First-principles data

| Compound | Space group | System | Functional | Remark | Result |
|---|---|---|---|---|---|
| MgScReN4 | P4_122 | - | r²SCAN | - | mass per unit volume 6.32 g/cm3; energy of cohesion 5.56 eV atom⁻¹ |
| MgMo5Zn4Al10 | I4/m | - | r²SCAN | - | V/N 14.8 Å^3/atom |
| Na2NbSbO6 | R-3 | - | r²SCAN | - | formation energy per atom -2.25 eV atom⁻¹ |
| MgCdZnAs2 | P4_2/nmc | - | r²SCAN | - | mass per unit volume 5.05 g/cm3; energy relative to competing phases 25 meV atom⁻¹; energy of cohesion 2.38 eV atom⁻¹ |
| marcasite-type RuAs2 | - | (1 0 1) facet | r²SCAN | - | ΔE_ads of undissociated H2 at the r²SCAN level -0.61 eV |
| Y5Ni3 | Cmcm | - | r²SCAN | the magnetic order is undecided | largest local moment 0.07 μB; saturation magnetic polarisation J_s 0.06 T; Fermi-level spin polarization magnitude 9 % |
| SrPtTe | P2_13 | - | r²SCAN | - | formation energy per atom -1.09 eV atom⁻¹ |
| Cu5Zn8 | I-43m | (1 1 0) facet | r²SCAN | on (110), O next to Cu and Zn, H to Zn | dissociation barrier of adsorbed H2O (r2SCAN) 1.01 eV; activation barrier E_a for dissociative adsorption of H2O(g) calculated with the r2SCAN functional 0.61 eV; transition-state energy E_TS for dissociative adsorption of H2O (r²SCAN) 0.61 eV |
| LaPrF6 | P321 | - | HSE | 4f levels left out | computed bandgap energy 9.87 eV |
| MgHgSi2N4 | I-4 | - | r²SCAN | - | shear modulus 102 GPa; Young's modulus E 259 GPa |
| PdPtAg2 | R-3m | - | r²SCAN | - | formation energy per atom -0.08 eV atom⁻¹ |
| Ac2CoSi | R3m | - | r²SCAN+rVV10 | - | energy barrier for interlayer sliding 1.43 meV/Å^2; barrier height for layer gliding (at the higher-barrier gap where there are two) 1.43 meV/Å^2 |
| Ta6PdBiSe | P4mm | - | rev-vdW-DF2 | - | mass per unit volume 14.10 g/cm3; energy relative to competing phases 24 meV atom⁻¹; total density of states (TDOS) at E_F 0.54 per eV per atom |
| zincblende BeS | F-43m | P on the S site (P_S) | r²SCAN, against HSE06's band edges | - | acceptor transition level relative to the valence band maximum 1.61 eV; depth ΔE of the deepest defect level from the closer of E_c and E_v 1.61 eV; acceptor-related photoluminescence band maximum ħω_max 1.95 eV; classical barrier for nonradiative carrier capture 1.76 eV |
| BeP2 | I4_1/amd | - | HSE | - | computed smallest direct gap 0.41 eV |
| PdPt3Sn4 | P-3m1 | (10-11) facet | r²SCAN | - | work function 4.51 eV |